OH-terminated amorphous SiO$_{2}$ (4.1 OH nm⁻²), MoO2Cl2 adsorbed on a full inhibitor layer of bis(dimethylamino)dimethylsilane (bound by SiMe2(NMe2)2 + H* → SiC4H12N* + C2H7N; 2.1 per nm²), surface cell area 1.45 nm² by transition-state theory on optB88-vdW//r2SCAN+rVV10 (remark: not checked against measurements; one patch of a glass that a learned potential made; the slab has a lower form; with estimated vibrations) => Arrhenius activation energy for molecular desorption (400 °C) 0.83 eV, log10(k$_{des}$/s⁻¹) for molecular desorption at 250 °C 9.5, log10(k$_{des}$/s⁻¹) for molecular desorption at 400 °C 11.3, log10(k$_{des}$/s⁻¹) for molecular desorption at 550 °C 12.4
clean (110) surface of tungsten, methoxo(methyl)bis(methylcyclopentadienyl)hafnium adsorbed on a full inhibitor layer of pyridine (bound by pyridine → C5H4N* + ½ H2; 4.7 per nm²), less one molecule per cell,, surface cell area 1.48 nm² by transition-state theory on optB88-vdW//r2SCAN+rVV10 (remark: not checked against measurements; the reference layer relaxed to a lower form; with estimated vibrations) => Arrhenius activation energy for molecular desorption (250 °C) 0.96 eV, log10(k$_{des}$/s⁻¹) for molecular desorption at 150 °C 7.3, log10(k$_{des}$/s⁻¹) for molecular desorption at 250 °C 9.5, log10(k$_{des}$/s⁻¹) for molecular desorption at 350 °C 11.0